stannite-type CuMn2InSe4 (space group I-42m) by PBEsol -> formation energy -0.35 eV/atom
Cu1 Mo1 Ti2 (space group P4/mmm, No. 123) by HSE06 -> lowest optical phonon at the zone centre (negative if imaginary) 106.9 cm⁻¹
Ir3 Mo1 (space group Pm-3m, No. 221) by TPSS -> density of states within about 0.2 eV of the Fermi level 0.787 states/eV per atom, mean Fermi velocity 4.703 10⁵ m/s
C1 Ti2 V1 (space group P63/mmc, No. 194) by PET-OMat-S (machine-learned potential) -> lowest optical phonon at the zone centre (negative if imaginary) 57.17 cm⁻¹
TiV2Mo (space group Fm-3m) by HSE06 (remark: doubtful: it includes the strain energy of another functional's geometry) -> formation energy 0.04 eV/atom
Nb1 S8 Sn1 W1 Zr1 (space group P-1, No. 2) by HSE06 -> density of states within about 0.4 eV of the Fermi level 0.254 states/eV per atom, shear modulus (Hill average) 29.41 GPa, Young's modulus (Hill average) 70.21 GPa, Poisson's ratio (Hill average) 0.194, longitudinal speed of sound in a polycrystal 4.104 km/s, transverse speed of sound in a polycrystal 2.529 km/s
Al3 Ni1 Ru2 (space group P-3m1, No. 164) by PBEsol -> lowest optical phonon at the zone centre (negative if imaginary) 187.2 cm⁻¹
Cd3 Mg2 S1 Se4 (space group R3m, No. 160), +1.5% biaxial strain parallel to (0001) by vdW-DF2 -> volume 30.1 Å³/atom
Ag2ZnSiS2Se2 (space group Fmm2), on the lattice of Ag2ZnGeS2Se2 by HSE06 -> calculated smallest direct gap 1.683 eV
Si (space group C2/m, No. 12) by optB86b-vdW -> calculated smallest direct gap 0.559 eV [measured: Si (Fd-3m): smallest direct gap 3.48 eV]
Al7 Ru1 (space group Pmmm, No. 47) by PBEsol -> bulk modulus 110 GPa
Ba2 I2 Mg1 Te2 (space group I4/mmm, No. 139) by TASK -> electron effective mass 0.43 m_e